CsLiUP2S8 [R-3c] | r²SCAN+rVV10 | volume 24.9 Å³ per atom
Zr3SbS8 [No. 166] | r²SCAN+rVV10 | Fermi-level DOS including spin-orbit effects 0.15 per eV per atom
In2Ti8C3N3 [No. 164] | r2SCAN | average Bader volume of Ti 9.0 Å^3 | average Bader volume of In 24.8 Å^3 | average Bader volume of C 12.8 Å^3 | average Bader volume of N 11.8 Å^3
HIO3 [P212121] | r²SCAN+rVV10 | average Bader volume of H 1.5 Å^3 | average Bader volume of I 15.1 Å^3 | average Bader volume of O 14.4 Å^3
Au6PtPdBa2 [No. 12] | r2SCAN | g(EF) 0.25 per eV per atom
Zr3Ru [Immm] | r2SCAN | width of the energy range where the principal components of Re ε differ in sign 0.00 eV | ⟨ε2^inter⟩ (800–2500 nm) 39
PdTi6N [No. 2] | r2SCAN | unscreened free-carrier plasma energy ħω_p 2.34 eV | minimum principal-axis bare plasma energy ħω_p,min 1.95 eV | energy of the lowest-lying plasmon 15.88 eV | plasmonic quality factor −ε1/ε2 at 633 nm 0.07 | absorptance averaged over the solar spectrum in the opaque limit 41 % | visible light transmittance of a 10 nm film 22 %
Ca10P6O24Te [No. 147] | r²SCAN + spin-orbit coupling | valence-band spin-splitting energy 0.00 meV | VB spin-splitting coefficient α 0.00 eV Å | spin-orbit-induced spin splitting in the conduction band 0.00 meV | linear spin-splitting coefficient of the conduction band 0.00 eV Å
Ru2La5Ge [No. 140] | r2SCAN | formation energy -0.47 eV atom⁻¹
LuGaB2O6 [No. 148] | r2SCAN | formation energy relative to the convex hull 4 meV/atom | E_coh per atom 6.49 eV atom⁻¹ | mass per unit volume 6.11 g cm⁻³
C7H11NO4 [No. 4] | r²SCAN+rVV10 | band gap pressure coefficient -75.2 meV/GPa | computed band-gap deformation potential dE_g/d ln V 1.37 eV | computed direct band gap deformation potential ∂Eg,dir/∂ln V 1.37 eV | bulk modulus (K) 18.2 GPa
AuAcSbH [No. 156] | r2SCAN | shortest Au–H bond length 1.79 Å | shortest Ac–H bond length 2.69 Å | shortest Au–Sb bond length 2.77 Å